Calculated properties

Crystal; System; Functional; Remark; Result
ZrCp(NMe2)3 adsorbed on bare rutile TiO2(110); coverage 0.87 per nm², reacted: split into ZrC9H17N2 (on O and Ti) and C2H6N (on Ti), 1 Zr-N bond opened; HSE06-D3//r2SCAN+rVV10; "not checked against measurements; depends on the slab's thickness; other products may be lower"; reactive adsorption energy E_ads vs. gas-phase adsorbate (more negative = stronger binding) -4.65 eV
a-SiO2 after densification; reaction Si-O + HF → Si-F + H-O of one molecule with one Si-O bond, reacted configuration for one typical 1.63 Å bond, starting first shell of attacked Si: 4 O, of departing O: 2 Si, starting angle at O 131°; r2SCAN+rVV10; the glass is a bond-switching model; "Si–O distance (attacked atom to leaving atom) 3.19 angstrom; Si···F separation of the attacked centre and the guest molecule's F 1.59 angstrom; F(molecule)–H(transferred) distance 1.83 angstrom; internuclear distance r from the migrating H to the leaving-group O 0.96 angstrom"